Calculated properties

| Crystal | Space group | Theory | Remark | net magnetic moment μ [μB per atom] |
|---|---|---|---|---|
| Na4MnO4 | #2 | r2SCAN+U | the magnetic order is undecided | 0.3 |
| B2 nickel monoaluminide | #221 | DFT-r2SCAN | - | 0.0 |